Computed values

Compound	Space group	Theory	Remark	Highest optical phonon frequency at Γ [cm-1]
CsBeAs	P4/nmm	DFT (PBEsol)	without LO-TO splitting	493
Cs2KCoH6	Fm-3m, cubic	DFT (r2SCAN)	without LO-TO splitting	1705
ScZrAl	I4mm	HSE12	without LO-TO splitting	284
NbTi5C6	P-3m1, trigonal	PET-OMAD-S (machine-learned potential)	without LO-TO splitting	713